First-principles data

Within DFT-LDA, In2Ga3As2Bi3 in Imm2, No. 44 (+1.5% biaxial strain in the (001) plane) is found to have a calculated Eg of 0.00 eV.